Simulation summary

NbCoPt2 (space group P4/mmm) by r2SCAN meta-GGA → NN Nb–Co separation 2.73 Å, Pt–Pt nearest-neighbor distance 2.73 Å
Br1 Cl1 Fr1 (space group I4/mmm) by r2SCAN+rVV10 → Br–Br nearest-neighbor distance 2.45 Å, NN Br–Cl separation 2.82 Å, NN Fr–Cl separation 3.46 Å
C2 Sc1 Te2 Zr3 (space group P3m1) by r2SCAN meta-GGA → NN Zr–C separation 2.36 Å, NN Sc–C separation 2.39 Å, NN Zr–Te separation 2.95 Å
Ca1 Fe4 O12 Sr3 (space group Amm2) by r2SCAN+U → NN Fe–O separation 1.91 Å, NN Ca–O separation 2.50 Å, NN Sr–O separation 2.59 Å
Cl7 Li3 Mn2 (space group Cmc21) by r2SCAN+U → NN Li–Cl separation 2.42 Å, NN Mn–Cl separation 2.50 Å
Pd1 Pt2 Zn1 (space group P4/mmm) by r2SCAN meta-GGA → NN Pt–Zn separation 2.65 Å, Pd–Pd nearest-neighbor distance 2.78 Å
Li1 Rb2 Se4 V1 (space group Fddd) by r2SCAN+rVV10 → NN V–Se separation 2.28 Å, NN Li–Se separation 2.51 Å, NN Rb–Se separation 3.50 Å
Ag1 I6 Sr2 Tl1 (space group R3) by r2SCAN+rVV10 → NN Ag–I separation 3.05 Å, NN Sr–I separation 3.24 Å, NN Tl–I separation 3.34 Å
Ba2Ag4In3Sn (space group P-4m2) by r2SCAN meta-GGA → NN Ag–In separation 2.79 Å, NN Ag–Sn separation 2.87 Å, NN Ba–Ag separation 3.69 Å
Ge1 La2 Pt3 (space group Pmm2) by r2SCAN meta-GGA → NN Pt–Ge separation 2.45 Å, Pt–Pt nearest-neighbor distance 2.69 Å, NN La–Pt separation 3.11 Å
C12H18MnO14S2 (space group P-1) by r2SCAN+U+rVV10 → NN H–O separation 0.97 Å, NN H–C separation 1.08 Å, NN C–O separation 1.24 Å, C–C nearest-neighbor distance 1.37 Å, NN C–S separation 1.70 Å, NN Mn–O separation 2.10 Å
potassium thioantimonite (space group P213) by r2SCAN+rVV10 → NN Sb–S separation 2.44 Å, NN K–S separation 3.12 Å